Calculated properties

Compound  Symmetry  Case  Functional  Remark  Result
tantalum molybdenum selenide (TaMoSe4)  -  isolated sheet, +2.4% biaxial strain in its plane  DFT-PBE  -  DOS near EF (about ±0.2 eV) 0.518 states/eV per atom
palladium cobalt silicide (PdCoSi)  P-62m  -  vdW-DF  -  DOS near EF (about ±0.2 eV) 0.833 states/eV per atom
CuIn  P4/mmm  -  PBEsol+D3(BJ)  -  DOS near EF (about ±0.2 eV) 0.344 states/eV per atom
ScBN2  P-6m2  -  r2SCAN+rVV10  doubtful  DOS near EF (about ±0.2 eV) 0.220 states/eV per atom
TiNbMo2  P2/m  -  revPBE  -  DOS near EF (about ±0.2 eV) 1.197 states/eV per atom; average electron speed at the Fermi level 3.704 10⁵ m/s
hafnium zirconium titanium nitride (Hf2ZrTiN4)  Cm  -3% biaxial strain in the (010) plane  DFT-PBEsol  -  DOS near EF (about ±0.2 eV) 0.345 states/eV per atom; mean biaxial stress (tension positive) -18.02 GPa
bcc cesium  -  +3% biaxial strain in the (111) plane  DFT (LDA)  -  DOS near EF (about ±0.2 eV) 1.264 states/eV per atom; average electron speed at the Fermi level 5.399 10⁵ m/s
ordered Sn0.25Si0.625Ge0.125  P3m1  -1% uniaxial strain along [11-20]  DFT-r2SCAN  -  DOS near EF (about ±0.2 eV) 0.043 states/eV per atom; strain energy per atom 1.012 meV atom⁻¹; applied uniaxial stress (σ > 0 for tension) -1.274 GPa
Pt2WGa intermetallic  Fm-3m  -  DFT (LDA)  -  DOS near EF (about ±0.2 eV) 0.808 states/eV per atom; average electron speed at the Fermi level 4.484 10⁵ m/s
cobalt vanadium oxide (CoVO4)  Cmmm  -  DFT-PBE  -  DOS near EF (about ±0.2 eV) 0.477 states/eV per atom
NbSe2  -  sheet, +1.5% uniaxial strain in its plane, at right angles to a shortest lattice vector  DFT-PBEsol  -  DOS near EF (about ±0.2 eV) 0.908 states/eV per atom
Mg5Pb intermetallic  R32  on the lattice of Mg5Au  DFT-r2SCAN  -  DOS near EF (about ±0.2 eV) 0.381 states/eV per atom
zirconium titanium vanadium nitride (ZrTiVN3)  P3m1  -1% biaxial strain in the (11-20) plane  DFT-r2SCAN  -  DOS near EF (about ±0.2 eV) 0.478 states/eV per atom
In2NSb  P-4m2  -  DFT (LDA)  doubtful  DOS near EF (about ±0.2 eV) 0.378 states/eV per atom
HfZr2Ti2N5  R-3m  +1% uniaxial strain along [0001]  RPBE  -  DOS near EF (about ±0.2 eV) 0.356 states/eV per atom
RhIrAl2  P4/mmm  -  WC  -  DOS near EF (about ±0.2 eV) 0.319 states/eV per atom; average electron speed at the Fermi level 4.534 10⁵ m/s
Hg3SSe2  P-3m1  -  DFT-r2SCAN  doubtful  DOS near EF (about ±0.2 eV) 0.436 states/eV per atom
rocksalt hafnium mononitride  -  at 10 GPa  revPBE  -  DOS near EF (about ±0.2 eV) 0.301 states/eV per atom; average electron speed at the Fermi level 10.96 10⁵ m/s
CuPAsI  Pmm2  -  DFT-PBEsol  -  DOS near EF (about ±0.2 eV) 0.377 states/eV per atom; average electron speed at the Fermi level 7.099 10⁵ m/s
Ag3As (silver arsenide)  Pmm2  -  optB86b-vdW  -  DOS near EF (about ±0.2 eV) 0.317 states/eV per atom; average electron speed at the Fermi level 7.202 10⁵ m/s
Ge2SbGaTe5  P3m1  -1.2% biaxial strain in the (0001) plane  DFT (LDA)  doubtful: the k-mesh, or the interpolation on it, may be too coarse  DOS near EF (about ±0.2 eV) 0.324 states/eV per atom
mercury manganese sulfide (HgMn3S4)  P-3m1  at 1.5 GPa  r2SCAN+rVV10  -  DOS near EF (about ±0.2 eV) 0.416 states/eV per atom; near-EF spin polarization 69.84 %; largest on-site spin moment 3.792 Bohr magnetons
BeAu2 intermetallic  I4/mmm  -  DFT-PBE  -  DOS near EF (about ±0.2 eV) 0.248 states/eV per atom; average electron speed at the Fermi level 11.00 10⁵ m/s
ordered Ru2Si0.5Ge0.5  P-6m2  -  DFT-PBEsol  -  DOS near EF (about ±0.2 eV) 1.419 states/eV per atom; near-EF spin polarization -21.36 %; largest on-site spin moment 0.431 Bohr magnetons
MgNb3  Fm-3m  -  DFT-r2SCAN  -  DOS near EF (about ±0.2 eV) 1.013 states/eV per atom
Fe4Pd  I4/mmm  -  DFT-PBEsol  -  DOS near EF (about ±0.2 eV) 0.971 states/eV per atom; near-EF spin polarization -63.24 %; largest on-site spin moment 2.879 Bohr magnetons
Au6BSi2  P-62m  -  DFT-PBE  -  DOS near EF (about ±0.2 eV) 0.282 states/eV per atom
PbHgTe2  R-3m  -  DFT-PBEsol  -  DOS near EF (about ±0.2 eV) 0.353 states/eV per atom; average electron speed at the Fermi level 7.078 10⁵ m/s
Ni2PdSn  Fm-3m  on the lattice of Ni2CuSn  rSCAN  -  DOS near EF (about ±0.2 eV) 0.514 states/eV per atom; average electron speed at the Fermi level 6.484 10⁵ m/s; largest on-site spin moment 0.000 Bohr magnetons
hafnium niobium oxide (HfNbO4)  P-4m2  -1.5% uniaxial strain along [100]  WC  -  DOS near EF (about ±0.2 eV) 0.646 states/eV per atom
calcium hafnium aluminum carbide (Ca3Hf3Al2C2)  P-4m2  +0.5% uniaxial strain along [110]  DFT-PBE  -  DOS near EF (about ±0.2 eV) 0.342 states/eV per atom; strain energy per atom 0.248 meV atom⁻¹; applied uniaxial stress (σ > 0 for tension) 0.805 GPa
InBiO2Se  I4mm  -  DFT (LDA)  -  DOS near EF (about ±0.2 eV) 0.192 states/eV per atom